Simulation summary

Within BLYP+D3, La3HF2Cl6 (Cm, #8) is found to have a V/N of 23.6 Å³ per atom.

Within vdW-DF2, CuAgGe4P6 (Cm, #8) is found to have a V/N of 22.7 Å³ per atom.

ScTlGeI6 (P312, #149) was studied in r²SCAN, where its lowest zone-center optical phonon frequency (negative if imaginary) equals 19.75 cm⁻¹, its mean electronic dielectric constant ε∞ equals 5.349 and its direction-averaged n(0) equals 2.313.

Within PET-OMAD-S (machine-learned potential), Cu2ZnSnSe2S2 (Fmm2, #42) (1 + 1 superlattice) is found to have an average lattice thermal conductivity at 300 K of 6.885 W m⁻¹ K⁻¹ and a direction-averaged lattice contribution to the thermal conductivity at 300 K with every element isotopically pure of 7.022 W m⁻¹ K⁻¹.